| crystal | symmetry | system | method | remark | result |
|---|---|---|---|---|---|
| tetradymite-type Bi2Te2Se | R-3m | Se_Bi center | DD-RSH-CAM | - | donor level (0/+1) above E_v 0.18 eV; donor level (0/+1) below E_c 0.40 eV; acceptor level (−1/0) above E_v 0.38 eV; acceptor level (−1/0) below E_c 0.20 eV |
| PtNi8V2 | C2/m | - | r²SCAN | - | principal EFG component V_zz at the Pt site -16.1 ×10²¹ V/m²; electric field gradient asymmetry η at the platinum nucleus 0.11 |
| Ir2NiMn | I-4m2 | - | r²SCAN | - | principal EFG component V_zz at the Mn site 0.32 ×10²¹ V/m²; absolute value of the nuclear quadrupole coupling constant of manganese 2.58 MHz; position of the highest-frequency peak in the manganese NQR spectrum 0.775 MHz |
| In0.375Al0.5625Ga0.0625N–GaN heterointerface, (10−10) orientation, at the in-plane lattice constant of ZnO | - | - | HSE06 + SOC | the electron barrier from the first layer into the second missed its lab check | conduction band offset (second layer relative to the first layer) 0.380 eV |
| MnPt5Se | P4/mmm | - | r2SCAN + SOC | - | Mn orbital moment for magnetization along the c axis 0.021 Bohr magnetons; μ_orb of Mn (spins ∥ [110]) 0.024 Bohr magnetons |
| AuK2P | Cmcm | Mn_Au center, growth conditions most conducive to defect formation | r2SCAN+rVV10 with HSE06 band edges | - | midgap formation energy 0.76 eV |
| In0.4375Al0.5625P/Al0.25Ga0.75As0.6875P0.3125 on In0.75Ga0.25P(001) | - | - | HSE06 + SOC | - | conduction band offset (second layer relative to the first layer) 0.070 eV |
| Ta2O5 | Pmmn | - | r²SCAN | - | root-mean-square displacement of Ta along one axis at 0 K 0.026 Å; root-mean-square displacement of O along one axis at 0 K 0.059 Å |
| Ti3Sc4O12 | P1 | - | r²SCAN | - | root-mean-square displacement of Sc along one axis at 0 K 0.041 Å; root-mean-square displacement of Ti along one axis at 0 K 0.040 Å; root-mean-square displacement of O along one axis at 0 K 0.054 Å |
| dehydroxylated pyrophyllite (Al2Si4O11) | - | Ti_Al center, growth conditions most conducive to defect formation | r2SCAN+rVV10 with HSE06 band edges | - | ΔE_f(q = 0) with the Fermi energy at the VBM 0.49 eV |
| Sn4Au2La3 | C2/m | - | r²SCAN | - | principal EFG component V_zz at the Au site 22.5 ×10²¹ V/m²; electric field gradient asymmetry η at the gold nucleus 0.36; absolute value of the nuclear quadrupole coupling constant of gold 298 MHz; position of the highest-frequency peak in the gold NQR spectrum 152 MHz |
| GaSr2GeN | P2_1/m | B_Ge center | DD-RSH-CAM | further charges may be stable | acceptor level (−1/0) above E_v 0.09 eV; acceptor level (−1/0) below E_c 0.42 eV |
| Nb9O21(PO4) | I-4 | F on O's site, site 8g at 0.18 0.78 0.02, in the growth that favours it most | r2SCAN with HSE06 band edges | further charges may be stable; By its imaginary polar vibration the perfect crystal would distort at 0 K, and these numbers are for the undistorted form | midgap formation energy -1.64 eV |
| Ir2TiSc | P4/mmm | recoil-free γ-ray resonance absorption by iridium-193 | r²SCAN | - | nuclear quadrupole splitting of Ir 1.24 mm/s; principal EFG component V_zz at the Ir site 8.03 ×10²¹ V/m²; electric field gradient asymmetry η at the iridium nucleus 0.00 |
| Bi2Te3/ZrS2 van der Waals heterostructure | - | - | r2SCAN+rVV10 with HSE06 band edges | - | conduction band offset (top layer relative to the bottom layer) -0.239 eV |
| Os3NiSc2 | R-3m | - | r²SCAN | - | principal EFG component V_zz at the Os site -18.7 ×10²¹ V/m²; electric field gradient asymmetry η at the osmium nucleus 0.79; absolute value of the nuclear quadrupole coupling constant of osmium 390 MHz; position of the highest-frequency peak in the osmium NQR spectrum 214 MHz |